| Crystal | Case | Theory | Remark | Result |
|---|---|---|---|---|
| monoclinic hafnium(IV) oxide | interstitial Rh atom, spin-polarized, total moment 0 μB at charge state +3 and 1 μB at charge state +2 | DD-r2SCAN | a lower electronic state was found; such barriers missed their lab check, and real ones can be far lower | Marcus capture barrier (electron capture at charge +3) 1.09 eV |
| elemental silicon-I | interstitial N atom, total magnetic moment 1 μB for q = 0 and 0 μB for q = -1, metastable configuration at q = 0 | HSE06 | other motions may carry the capture; such barriers missed their lab check, and real ones can be far lower | Marcus capture barrier (hole capture at charge -1) 0.09 eV |